DFT results

* SnCd2HgS4 in I-42m: HSE06 ρ 5.053 g/cm^3, average nearest-neighbor distance ⟨dNN⟩ 2.595 Å, lattice parameter a 6.041 Å, cell parameter along the c axis 12.11 Å, average nearest-neighbor distance at the 4-coordinate Sn site 2.777 Å
* Hf2ZrS in Cmcm: PBEsol cell volume per atom 18.4 Å3/atom
* C4H12Br2CuN20 in P4nc: HISS calculated bandgap energy 4.23 eV
* MoNbN2 in P-6m2: HSE06 calculated bandgap energy 0.00 eV
* Ti2ZrHfO8 in P422: HSE06 calculated bandgap energy 4.66 eV
* Pd2ScSb in Fm-3m: MACE-MPA-0 (machine-learned potential) cell volume per atom 17.9 Å3/atom
* ordered GeS0.25Se0.75 in Cmmm: PET-OMat-S (machine-learned potential) (remark: without LO-TO splitting) highest optical phonon frequency at Γ 181 cm-1
* Sb3AsSe3 in R-3m: SCAN+rVV10 (remark: doubtful: it includes the strain energy of another functional's geometry) formation energy -0.16 eV atom⁻¹